## AlB$_2$PAs$_2$ (Imm2, no. 44), under uniaxial strain of +3.6% in the [010] direction
HSEsol results
theoretical electronic band gap: 1.13 eV

## PtSnS$_2$Se (C2/m, no. 12)
DD-RSH-CAM results
theoretical electronic band gap: 1.86 eV